Computed values

[r²SCAN] TiGeO4 (space group P2_1), (4+4) SL (remark: doubtful): hole conductivity effective mass (directional harmonic mean) = 3.581 m_0
[optB88-vdW] HfTiCr4 (space group F-43m), 1 + 1 superlattice: D(E) averaged from about 0.4 eV below to about 0.4 eV above E_F = 0.754 states/eV per atom
[WC] cubic Laves phase NbCo2: calculated VBM–CBM gap = 0.00 eV [experiment: band gap 0 eV (MgCu2 type, a metal, no gap)]
[r²SCAN] SmInTe2 (space group R-3m): calculated VBM–CBM gap = 0.00 eV
[HSE] K2Al2SeS3 (space group Cm) (remark: doubtful): average electron effective mass = 0.39 m_0
[HSE] Mg2HgAs2 (space group P3m1): ρ = 6.112 g/cm^3, mean NN distance = 2.718 Å, unit-cell parameter a = 4.270 Å, unit-cell edge length c = 6.865 Å, mean nearest-neighbour (NN) distance of mercury for a coordination number of 7 = 2.854 Å
[r²SCAN] TiVN2 (space group R-3m), (4+4) SL: enthalpy of formation = -1.57 eV/atom
[HSE] Hf2Zr2FeCoNi2 (space group Amm2), (2+2) SL (remark: doubtful: it includes the strain energy of another functional's geometry): enthalpy of formation = -0.12 eV/atom